Simulation summary

Compound	Symmetry	Case	Functional	Remark	Result
wurtzite GaN	P63mc	Be on Ga's site next to a vacancy of N, charge 0, C3v symmetry, local vibrational mode: the highest of 3, 2-fold degenerate	r2SCAN	may lie within the host's longitudinal optical band	share of the mode's kinetic energy (on the defect's Be) 0.51; share of the mode's kinetic energy (on an N 1.71 Å from the defect's Be, the highest in share of 3 such) 0.11; share of the mode's kinetic energy (on an N 1.71 Å from the defect's Be, the 2nd highest in share of 3 such) 0.10; share of the mode's kinetic energy (on an N 1.71 Å from the defect's Be, the 3rd highest in share of 3 such) 0.10
bulk diffusion of H in Cu	-	-	r2SCAN	this method missed its lab check	migration barrier of the interstitial H 0.36 eV
4H-SiC	-	Al substitutional on C (Al_C), 4H polytype, hexagonal (h) C site, charge +3, 2 unpaired electrons, Al relaxed off the site, like an interstitial beside a vacancy, no free-carrier scattering, 1e20 defects/cm³	PBEsol (partly with r2SCAN force constants) + T-matrix and Boltzmann transport	the same calculation in r2SCAN missed its lab check on dopants that give free carriers; the defect's scattering is probably a little low; leaves out scattering by the defect's spin or reorientation; from a small supercell, whose images affect the defect strongly	mean phonon-defect scattering rate (2 THz) 2.5 ns⁻¹; mean phonon-defect scattering rate (3 THz) 43 ns⁻¹; mean phonon-defect scattering rate (4 THz) 210 ns⁻¹; mean phonon-defect scattering rate (6 THz) 280 ns⁻¹; mean phonon-defect scattering rate (8 THz) 210 ns⁻¹; mean phonon-defect scattering rate (12 THz) 200 ns⁻¹
the reaction Rh(C2H4)2(acac)* + O* → Rh(C2H4)2* + CH3C(O)2CHC(CH3)O* on Rh(211) precovered with 7.9 O per nm²	-	1.78 nm² cell, acac: acetylacetonate	harmonic transition-state theory on RPBE//rev-vdW-DF2	the surface itself rearranges; the layer rearranges into a higher form than its reference, and a lower one may exist; the barrier may be too high, as the path starts above the reactants' lowest state; only an estimate, as no saddle converged; may be too fast, as any rise to the separated fragments isn't counted	log10 of the forward rate constant in s⁻¹ (200 °C, per site at unit coverages) -29.6; log10 of the forward rate constant in s⁻¹ (300 °C, per site at unit coverages) -22.2; log10 of the forward rate constant in s⁻¹ (400 °C, per site at unit coverages) -16.9
layered hexagonal (held flat) Zn0.67Mg0.33O with Al on 4.17% of the cation sites and compensating vacancies on 2.08% of the cation sites	-	stress-free, one quasi-random Zn29Mg16Al2O48 cell	PBEsol	not checked against measurements	energy relative to the wurtzite phase 38.1 meV per formula unit
O-substituted TiN(100) (5.6 O per nm² on N sites), initially bare	-	recoil ejection of TiO2 from the surface, kick along the outward normal to the group TiO2 as a whole with ligands that it shared with its neighbours, which has 3 Ti-N and 8 O-Ti bonds to the surface and whose Ti lies 0.27 Å below the highest atom, 0.71 nm² cell at 0 K, one trajectory after a recoil of 17.42 eV	r2SCAN molecular dynamics	-	kinetic energy of the TiO2 along the normal (at 79.86 fs) 2.99 eV; kinetic energy of the TiO2 along the normal (at 99.89 fs) 2.19 eV; kinetic energy of the TiO2 along the normal (at 122.47 fs) 1.92 eV
interstitial Re in amorphous Ti37Al27C36	-	relaxed from the largest voids, mean over sites	PBEsol on r2SCAN geometries	not checked against measurements; a learned potential made the glass; an estimate, as the glass settled further at some sites	solution energy (against bulk Re) 0.06 eV
aqueous conversion of [Cu(C8H4O4)(H2O)4] (square pyramidal, doublet, ligand bound by 1 carboxyl O) to [Cu(C8H4O4)(H2O)3] (square pyramidal, doublet, ligand bound by 2 carboxyl O)	-	balanced by liquid water; ligand, in any protonation state: phthalate	ωB97M-V/SMD//B3LYP-D4 with 12 explicit outer waters and a learned potential's vibrations	not checked against measurements; unsure by about 10 kJ/mol	standard Gibbs energy change at 25 °C 6.0 kJ/mol
WOCl3 adsorbed on the O-precovered (12.1 nm⁻²), Si-terminated (112) surface of tetragonal WSi2	-	1.24 nm² cell	rev-vdW-DF2	the surface itself rearranges; the layer rearranges into a higher form than its reference, and a lower one may exist; an adsorbed state may be short-lived; may include a further rebuilding of the surface	net Bader charge on the adsorbate -2.29 e; work function change on adsorption 0.21 eV; highest harmonic wavenumber of the adsorbate 632 cm-1
Al,H-codoped t-HfO2 (P42/nmc) with 3.12% Al on the cation sublattice and 1.56% H on the anion sublattice	-	stress-free, one quasi-random Hf31AlO63H cell	LDA	not checked against measurements; the tetragonal cell is distorted, and is tetragonal only on average	shortest edge of the pseudocubic cell 4.999 Å; middle edge of the pseudocubic cell 5.024 Å; longest edge of the pseudocubic cell 5.131 Å
gaseous TeOBr2	-	name: dibromooxotellurium	G0W0@ωB97X-D3(BJ)//ωB97X-D3(BJ)	-	binding energy of occupied level 1 (counted from the highest, with levels of like energy grouped) 10.3 eV
dissociation of adsorbed SiH2Cl2 into SiHCl2* and H* on Si-terminated TaSi2(10-12) bearing 7.9 CH3O per nm²	-	1.53 nm² cell	harmonic transition-state theory on optB88-vdW//rev-vdW-DF2	the same calculation in rev-vdW-DF2 missed its lab check on clean surfaces' barriers; the surface itself rearranges; the layer rearranges into a lower form than its reference; an adsorbed state may be short-lived; it may split as it lands; the layer has a lower arrangement that the search missed; counts from the reactant's rearranged layer; the top may be too high, as its layer is in a higher form than the reactant's; the search may have missed a lower arrangement of the layer; may include a further rebuilding of the surface; the barrier may be too low, as DFT didn't follow the whole path	log10 of the forward rate constant in s⁻¹ (200 °C) 4.0; log10 of the forward rate constant in s⁻¹ (300 °C) 5.2; log10 of the forward rate constant in s⁻¹ (400 °C) 6.1
α-Ge	-	C–N defect pair (C_Ge–N_Ge), at the measured lattice, charge 0, spin 1/2, about C3v symmetry, nucleus: Ge with 1 C at 1.99 Å and 3 Ge at 2.47 to 2.50 Å, 1.99 Å from the atom with the most spin, mean of 3 alike	HSE06	the isotropic part lacks core polarization	isotropic ⁷³Ge hyperfine coupling a 13.2 MHz; axial ⁷³Ge hyperfine coupling b (A∥ = a + 2b) -0.52 MHz
reaction Hf(HN(CH3)2)Cp(NH)* → HfCp(NH)* + HN(CH3)2* on Hf/N-terminated HfN(100)	-	-	rev-vdW-DF2	this method puts whole depositions too far uphill	reaction energy (each species adsorbed separately) -0.65 eV
zinc-blende AlSb	-	O substitutional on Sb (O_Sb), charge +1, O relaxed off the site, no free-carrier scattering	PBEsol (partly with r2SCAN force constants) + T-matrix and Boltzmann transport	the same calculation in r2SCAN missed its lab check on dopants that give free carriers; the defect's scattering is probably a little low	lattice thermal conductivity at 300 K (1e17 defects/cm³) 40.4 W/(m K); lattice thermal conductivity at 300 K (1e18 defects/cm³) 37.8 W/(m K); lattice thermal conductivity at 300 K (1e19 defects/cm³) 26.4 W/(m K); lattice thermal conductivity at 300 K (1e20 defects/cm³) 10.8 W/(m K)
Pd	Fm-3m	one phosphorus atom captured by a single vacancy, P next to 8 Pd, including the vacancy's formation, P taken from P2 gas	RPBE on rescaled r2SCAN geometries	not checked against measurements; run without spin, though r2SCAN would give the crystal moments	solution energy (without zero-point energy) -1.55 eV; solution energy (with zero-point energy from r2SCAN) -1.54 eV
second intermediate in the aqueous cleavage of the Si-H bond of Si(CH3)3-H (a cluster model of hydrogen-rich SiC or SiCO) by OH⁻	-	3 further explicit waters, etchant at 1 mol/L, associative path; at this point: with the bond broken and a new group on the center	ωB97M-V/SMD//B3LYP-D4	-	intrinsic atomic orbital charge on the central Si 1.58 e; intrinsic atomic orbital charge on the leaving H -0.54 e; Si-O Wiberg bond order (new bond) 0.75
Ga7AlAs8	F-43m	Mn on Al's site, an ordered alloy	HSE06	spin-orbit coupling matters here, and is left out; may be too deep; less sure for a partly filled d or f shell; this method missed its lab check	transition level above valence band (0/-1) 0.27 eV; transition level below conduction band (0/-1) 1.22 eV
polar orthorhombic (Pca21) Hf0.5Zr0.5O2 with Zn on 3.12% of the cation sites and compensating vacancies on 1.56% of the O sites	-	(001) film at -2% biaxial strain, one quasi-random Zr16Hf15ZnO63 cell, uniform polarization reversal through the tetragonal structure	r2SCAN+rVV10	not checked against measurements	switching barrier 51.3 meV per formula unit; energy of the reversed state relative to the start, with the dopants left in place 13.2 meV per formula unit; spontaneous polarization (half the charge switched along c) 55.7 μC/cm²
B4 Co2 Mo1	Immm	-	PBEsol + Boltzmann transport	the same calculation in r2SCAN missed its lab check	phonon-limited resistivity at 673 K (along a) 27.4 μΩ cm; phonon-limited resistivity at 673 K (along b) 24.5 μΩ cm; phonon-limited resistivity at 673 K (along c) 38.6 μΩ cm; phonon-limited resistivity at 673 K (averaged over directions) 29.1 μΩ cm
wurtzite GaN with Zn on 6.25% of the cation sites and W on 2.08% of the cation sites	-	stress-free, one quasi-random Ga44Zn3WN48 cell, uniform polarization reversal through the layered hexagonal structure	r2SCAN+rVV10	-	mean travel of the anions relative to the cations 1.273 Å; effective charge of an anion over its travel -2.98 e
diffusion of the Si vacancy along the coincidence interface of tetragonal MoSi2(110) with Si-terminated 3C-SiC(111)	-	matched at 4:9 surface cells, rotated by 0.1°, SiC strained by -2% and -2.3%	r2SCAN	this method missed its lab check; an idealized interface	migration barrier in the easiest direction minus the bulk's, plus the segregation energy -0.19 eV
Al(C2H5)Br at Al-terminated ZrAl3(110) (D0₂₃ phase)	-	-	rev-vdW-DF2	-	net Bader charge on the adsorbate -0.56 e; work function change on adsorption (one adsorbate per 1.47 nm²) 0.09 eV; highest harmonic wavenumber of the adsorbate 2981 cm-1
GeSe glass	-	reaction Ge-Ge + H2 → Ge-H + H-Ge of one molecule with one Ge-Ge bond, at one 2.65 Å bond picked for a low transition state, with the attacked Ge bonded to 2 Se and 2 Ge, and the leaving Ge to 2 Se and 2 Ge at angles of 92°, 114° and 116° to the bond	rev-vdW-DF2 on r2SCAN+rVV10 geometries	not checked against measurements; a learned potential made the glass	energy of the molecule beside the bond before it reacts (relative to the free gas and the empty glass) 0.24 eV